Computed values

compound & space group & method & remark & formation enthalpy [eV atom⁻¹] & experiment \\
\hline
CuZrF6 & P-3, trigonal & r²SCAN+D3(BJ) & - & -3.05 & - \\
Mg2Cd4Se5S & P1, triclinic & PBEsol & - & -0.80 & - \\
Au15AgSn4 & P4/mmm, tetragonal & PET-OMat-S (machine-learned potential) & - & -0.03 & - \\
FeCo4AgGa2 & P4/mmm & PBEsol & - & -0.05 & - \\
ordered Hf1.5Zr0.5C & R-3m, rhombohedral & vdW-DF & doubtful: it includes the strain energy of another functional's geometry & -0.72 & - \\
LiCaFeO3 & C2, monoclinic & HSE06 & doubtful: it includes the strain energy of another functional's geometry & -2.24 & - \\
YRh2Al2 & I4/mmm, tetragonal & r²SCAN+rVV10 & doubtful: it includes the strain energy of another functional's geometry & -0.91 & - \\
Mg2Al2S3Te2 & P-3m1 & rSCAN & doubtful: it includes the strain energy of another functional's geometry & -1.18 & - \\
RuAl2 & Fm-3m, cubic & SCAN+rVV10 & - & -0.44 & - \\
InBPSb & Pmmm, orthorhombic & RPA@r²SCAN & doubtful: it includes the strain energy of another functional's geometry & 0.89 & - \\
CoPtCu2Al4 & P4mm, tetragonal & SevenNet-0 (machine-learned potential) & - & -0.51 & - \\
NbFeSb & P6_3mc, hexagonal & SevenNet-0 (machine-learned potential) & - & -0.14 & - \\
Rh2BiAsS2 & P21 & vdW-DF-C09 & doubtful: it includes the strain energy of another functional's geometry & -0.57 & - \\
Co4IrRhSi2 & P-4m2 & HSE06 & doubtful: it relaxed to a cell whose proportions differ from the given one's by over 8% & -0.57 & - \\
CaTa2O6 & C2/m & LDA & doubtful: it includes the strain energy of another functional's geometry & -3.31 & - \\
In5AlSb6 & C222, orthorhombic & r2SCAN & - & -0.24 & - \\
Mo6InSi & P4/mmm, tetragonal & r2SCAN & - & 0.14 & - \\
ordered BaMg0.5Hg0.5As2 & I-4m2, tetragonal & WC & doubtful: it includes the strain energy of another functional's geometry & -0.82 & - \\
BeCu2SnTe4 & I-4, tetragonal & SCAN & doubtful: it includes the strain energy of another functional's geometry & -0.20 & - \\
WV2CrN4 & Cmmm, orthorhombic & MACE-MPA-0 (machine-learned potential) & - & -0.65 & - \\
Ti2NbMn3 & P4/mmm, tetragonal & LDA & - & -0.26 & - \\
Ti2V3Rh & R-3m, rhombohedral & r²SCAN+D3(BJ)-ATM & - & -0.30 & - \\
Sn3Ge6C & R3m, rhombohedral & r2SCAN & doubtful: it includes the strain energy of another functional's geometry & 0.43 & - \\
Mn3Fe3Co2Pd2 & P4mm, tetragonal & PET-OMat-S (machine-learned potential) & - & 0.00 & - \\
Ti2ZrMoSe8 & C2/m, monoclinic & r²SCAN+rVV10 & - & -1.14 & - \\
Cu2HgPbS3Se & Cc & PET-OMAD-S (machine-learned potential) & - & -0.22 & - \\
Fe3N2 & R-3c, rhombohedral & PBEsol & - & -0.11 & - \\
ScNiNS & P4/mmm, tetragonal & RPA@PBEsol & doubtful: it includes the strain energy of another functional's geometry & -0.94 & - \\
MgCo2B2 & I4/mmm, tetragonal & TM & - & -0.29 & - \\
VCo3Pd2 & C2/m, monoclinic & PET-OMat-S (machine-learned potential) & - & -0.03 & - \\
PdCo2PtSn2 & P3m1, trigonal & LDA & doubtful & -0.16 & - \\
TiSe & P-6m2, hexagonal & PET-OMat-S (machine-learned potential) & - & -1.12 & TiSe (phase not stated): formation enthalpy = -222 kJ/mol, or -1.15 eV/atom (298.15 K, provisional value, uncertainty 42 kJ/mol, phase homogeneity range uncertain, calorimetry) \\